{"compound": "Ca3MgF8", "space_group": "No. 71", "method": "PBEsol+D3(BJ)", "remark": "doubtful: it includes the strain energy of another functional's geometry", "E_mix (ref. MgF2 and CaF2, both P42/mnm) [meV per atom]": 20.60}
{"compound": "CaMg3F8", "space_group": "No. 71", "method": "PBEsol+D3(BJ)", "remark": "doubtful: it includes the strain energy of another functional's geometry", "E_mix (ref. MgF2 and CaF2, both P42/mnm) [meV per atom]": 28.40}